Crystal  Symmetry  System  Method  Remark  Result
Ga4Al3Sb7  R3  Zn substituting for Ga (site 2 of 2), 1 in 8  DFT-PBEsol  -  substitution energy 0.5 eV
(11-20)-oriented Au2GeSb surface  R-3m  film 7.9 angstroms in thickness  SCAN+rVV10  doubtful: it includes the strain energy of another functional's geometry  specific surface energy 0.9 J m-2
Ca2Mg9La  C2/m  -  hybrid DFT (HSE06)  -  density of electronic states g(E) within roughly 0.4 eV on either side of the Fermi level 0.538 states/eV per atom
vanadyl difluoride (VOF2)  Imm2  -  PBEsol+DMFT  -  theoretical Eg 1.5 eV
Mg2Zn3S4Te  R3m  -  hybrid DFT (HSE06)  -  a-axis length 3.990 Å; unit-cell edge length c 49.70 Å; density 3.639 g cm⁻³; mean NN distance 2.406 Å; minimum interatomic distance 2.346 Å
(001)-oriented WPt8 surface  I4/mmm  film 7.8 angstroms in thickness  PET-OMAD-S (machine-learned potential)  -  specific surface energy 2.4 J m-2
ScCuOS  P4/nmm  (101) surface, 9.9 Å film  HISS  -  theoretical lowest direct bandgap 3.218 eV
Mo2VO6  P42/mnm  neutral Mo-on-vanadium antisite (Mo_V), 36-atom cell, chemical potentials of the pure elements  DFT (LDA)  doubtful: it includes the strain energy of another functional's geometry  formation enthalpy 1.6 eV
LiLa2CuO2S2  P-4m2  -  hybrid DFT (HSE06)  -  theoretical widest band gap in the vicinity of the Fermi level 3.424 eV; theoretical energy gap between occupied and unoccupied states 3.424 eV
NaMoF6  Fm-3m  -  DFT-PBEsol  -  density of electronic states g(E) within roughly 0.2 eV on either side of the Fermi level 0.982 states/eV per atom; spin polarisation of the electronic states near the Fermi level 100 %; maximum site-projected spin moment 0.598 Bohr magnetons
Cu7Sn  Fm-3m  neutral Cu monovacancy (VCu) (next to 10 Cu and 2 Sn), tin-rich, 32 atoms/cell  PET-MAD-S 1.6 (machine-learned potential)  -  formation enthalpy 0.7 eV
rock-salt tin monotelluride  Fm-3m  Ti substituting for Sn (TiSn), 1-in-16 replacement  r2SCAN0  -  total spin magnetic moment of the cell 2 Bohr magnetons; maximum site-projected spin moment 1.687 Bohr magnetons